First-principles data

Crystal, Symmetry, Theory, Result
Ge1 Li2 Se3, No. 36, HSE06, calculated smallest valence-to-conduction band separation at the same k-point 2.90 eV; bandgap calculated with spin–orbit coupling (SOC) 2.49 eV
Cd15 Hg11 Se6 Te20, No. 160, HSE06, calculated smallest valence-to-conduction band separation at the same k-point 0.73 eV
Ge1 Mg1 O8 V2, No. 12, HSE06, calculated smallest valence-to-conduction band separation at the same k-point 5.04 eV; density 3.86 g/cm^3; energy above the lowest-energy combination of other phases 29 meV atom⁻¹
Cu2CdGeSeS3, Cm, HSE06, calculated smallest valence-to-conduction band separation at the same k-point 1.46 eV; bandgap calculated with spin–orbit coupling (SOC) 1.44 eV; density 4.84 g/cm^3; energy above the lowest-energy combination of other phases 4 meV atom⁻¹